DFT results

Mg2Rh3W (P4/mmm), Ru(Rh) defect (next to 8 Mg and 4 Rh), site fraction 1/12
functional: DFT-PBEsol
substitution energy: 1.5 eV

CaMgO6 (C2)
functional: DFT (r2SCAN)
volume: 11 Å³/atom

dolerophanite (Cu2O5S), P(O) defect (site 3 of 4), site fraction 1/20
functional: SevenNet-l3i5 (machine-learned potential)
substitution energy: 2.2 eV

(001) In6Rh5 surface (Immm), 6.8 Å thick
functional: DFT-PBEsol
calculated band gap: 0.0 eV